{"formula": "Cd2Mg3S3Se2", "sg": "Imm2", "case": "+0.8% biaxial strain in the (010) plane", "xc": "DFT (PBEsol)", "direction-averaged hole mass mh (harmonic mean) [m_0]": 0.472, "elastic strain energy [meV per atom]": 0.718, "direction-averaged in-plane stress σip (positive for tension) [GPa]": 0.665}
{"formula": "IrPd₇", "sg": "Fm3̄m", "xc": "DFT-LDA", "DOS within ~0.2 eV of EF [states/eV per atom]": 1.688}
{"formula": "Mn4FePtPd4", "sg": "P4mm", "xc": "MACE-MPA-0 (machine-learned potential)", "remark": "not the ground state; doubtful: it relaxed to a cell whose proportions differ from the given one's by over 8%", "atomic volume [Å3/atom]": 14.9}
{"formula": "LaYFe₂CGe₂", "sg": "Cm", "case": "under uniaxial strain of -0.5% in the [100] direction", "xc": "DFT (r2SCAN)", "unit cell dimension a [Å]": 10.84, "length of lattice vector b [Å]": 4.034, "length of lattice vector c [Å]": 6.995, "mass density [g cm⁻³]": 6.879, "avg. NN distance rNN [Å]": 2.191, "d_min(La–first shell) [Å]": 2.726}
{"formula": "MoPt₅Cu₄", "sg": "P4/mmm", "case": "(001) biaxial strain, ε = -2%", "xc": "DFT (r2SCAN)", "atomic volume [Å3/atom]": 13.7}
{"formula": "Pt₆PbAl", "sg": "P4/mmm", "xc": "hybrid DFT (HSE06)", "DOS within ~0.2 eV of EF [states/eV per atom]": 0.344}
{"formula": "NiCu", "sg": "Pm-3m", "xc": "LDA (VWN)", "DOS within ~0.2 eV of EF [states/eV per atom]": 1.805, "average electron speed at the Fermi level [10⁵ m/s]": 1.726, "spin polarisation of the electronic states near the Fermi level [%]": -21.61, "highest spin moment of any atom [μ_B]": 0.103}
{"formula": "IrCuZn₆", "sg": "Pmm2", "xc": "DFT (PBEsol)", "DOS within ~0.2 eV of EF [states/eV per atom]": 0.293, "G_VRH [GPa]": 52.86, "aggregate Young's modulus Y (VRH) [GPa]": 140.5, "Poisson's ratio from the Hill-averaged bulk and shear moduli": 0.329, "longitudinal sound velocity vl (polycrystalline) [km/s]": 4.525, "speed of sound (shear waves, polycrystal) [km/s]": 2.284}
{"formula": "CrSb₃Se₆S₂", "sg": "C2/m", "xc": "hybrid DFT (HSE06)", "computed band-gap energy [eV]": 0.00}
{"formula": "TiAl₂", "sg": "Pmmn", "case": "(001) biaxial strain, ε = +1.5%", "xc": "DFT (r2SCAN)", "DOS within ~0.2 eV of EF [states/eV per atom]": 0.613, "elastic strain energy [meV per atom]": 4.211, "direction-averaged in-plane stress σip (positive for tension) [GPa]": 2.889}
{"formula": "C₂H₂N₂S", "sg": "Pnma", "xc": "HSE06+BSE", "binding energy E_bind of the lowest momentum-direct exciton [eV]": 2.338, "first bright exciton energy EX [eV]": 2.321}
{"formula": "Pt₉AuSn₂", "sg": "P4/mmm", "case": "(001) biaxial strain, ε = +1%", "xc": "DFT (PBEsol)", "remark": "doubtful", "elastic strain energy [meV per atom]": 1.514}